Simulation summary

With rev-vdW-DF2, we obtain for CCHC adsorbed on Ir(111) precovered with 5.8 O per nm² (1.03 nm² cell) (remark: this method missed its lab check on clean surfaces) a formation energy (against CH4(g) and H2(g)) of 4.49 eV and a change in adsorption energy from the clean surface (positive if weaker) of 0.70 eV.